| formula | space group | method | shear modulus (Hill average) [GPa] | Young's modulus (Hill average) [GPa] | highest zone-centre vibration of the computed cell [cm⁻¹] | Poisson's ratio (Hill average) | longitudinal speed of sound in a polycrystal [km/s] | transverse speed of sound in a polycrystal [km/s] |
|---|---|---|---|---|---|---|---|---|
| Al2RuCo3Nb4 | C2 | PET-OMat-S (machine-learned potential) | 52.71 | 144.4 | 407.1 | 0.370 | 5.732 | 2.607 |